NaSrBO3 (P21/c): calculated and measured properties

Density. Calculations give 3.86 g/cm³ with r2SCAN. Experiment gives 3.824 g/cm³ (X-ray density, powder X-ray diffraction).